V3Si (110) [Pm-3n]/AlAs (110) [F-43m] was studied in r2SCAN+rVV10 (remark: this method failed a lab check: work of separation), where its work per unit area to separate the interface into two free surfaces equals 3.17 J m-2.